Calculated properties

hexagonal AlNiY3S7 [No. 173] by r²SCAN => minimum Al–S interatomic distance 2.23 Å, minimum Ni–S interatomic distance 2.42 Å, minimum Y–S interatomic distance 2.75 Å
monoclinic BiSb3Se6 [No. 11] by r2SCAN+rVV10 => minimum Sb–Se interatomic distance 2.59 Å, minimum Bi–Se interatomic distance 2.82 Å
rhombohedral GaSiSe [No. 166] by r2SCAN+rVV10 => nearest-neighbour spacing d(Si–Si) 2.33 Å, minimum Ga–Si interatomic distance 2.39 Å, minimum Ga–Se interatomic distance 2.47 Å
tetragonal GaZnRh4Sc2 [No. 123] by r²SCAN => minimum Rh–Ga interatomic distance 2.67 Å, minimum Sc–Rh interatomic distance 2.67 Å, minimum Rh–Zn interatomic distance 2.69 Å
orthorhombic PtK2Te2 [No. 71] by r2SCAN+rVV10 => minimum Pt–Te interatomic distance 2.65 Å, minimum K–Te interatomic distance 3.48 Å
Mn(BF4)F [C2/c] by r2SCAN+U => minimum B–F interatomic distance 1.40 Å, minimum Mn–F interatomic distance 1.98 Å
TiRh3 [Pm-3m] by r²SCAN => minimum Ti–Rh interatomic distance 2.70 Å
Bi3AsTe6 [R3m] by r2SCAN+rVV10 => minimum As–Te interatomic distance 2.88 Å, minimum Bi–Te interatomic distance 3.04 Å